Computed values

derived from HSE06, and from the study of self-trapping (r²SCAN, with the carrier's self-interaction removed), with any spin-orbit correction run on monoclinic Na12Nb4O15(O2) (No. 8) finished: calculated E_g (incl. any SOC shift) − STH level depth = 2.17 eV
r²SCAN+rVV10 run on Cs3Sr2F7 (I4/mmm) finished: cell volume per atom = 22.4 Å3/atom
r²SCAN+rVV10 run on tetragonal ordered Mg0.2Hg0.4Cd0.4Te (No. 119) finished: modulus of rigidity = 13 GPa, elastic modulus = 36 GPa
r²SCAN run on Sr11P6O2 (C2), (11-1) surface (remark: may be polar) finished: surface energy γ = 0.64 J/m2
HSE06 run on hexagonal AgCuAl2O4 (No. 187) finished: net magnetization = 0.00 Bohr magnetons per atom
r²SCAN+rVV10 run on triclinic Rb11Cu4Nb5Te20 (No. 1) finished: energy above the convex hull of competing phases = 24 meV/atom
optB88-vdW run on LiB2C2 (R-3m), (0001) surface finished: WF = 6.13 eV
r²SCAN run on cubic Ba4W3S7 (No. 225), neutral sulfur-site vacancy (V_S), S-rich limit finished: energy of formation = 4.04 eV
r²SCANh run on triclinic Ga15AlHfSn7O40 (No. 1) finished: calculated band gap = 3.94 eV
r²SCAN run on tetragonal Sr2MnFe3As4 (113) (No. 132) finished: surface energy γ = 0.67 J/m2
r²SCAN run on trigonal CsLa4Al2Si8 (No. 164) finished: compression modulus = 61 GPa
B3LYP run on orthorhombic Sr15Cu32ScO31N (No. 25) finished: density = 5.28 g cm⁻³, energy above the convex hull of competing phases = 46 meV/atom
HSE06 run on orthorhombic ZnIn2TiO6 (No. 59) finished: calculated direct band gap = 4.05 eV
r²SCAN run on monoclinic TiSnO4 (No. 13) finished: E_f = -2.58 eV per atom
r²SCAN+rVV10 run on InGa2AlTe4 (P3m1) finished: density = 5.15 g cm⁻³, energy above the convex hull of competing phases = 18 meV/atom, E_coh = 3.23 eV per atom
r²SCAN run on trigonal Sr3HfTiGeO9 (No. 156) finished: net magnetization = 0.00 Bohr magnetons per atom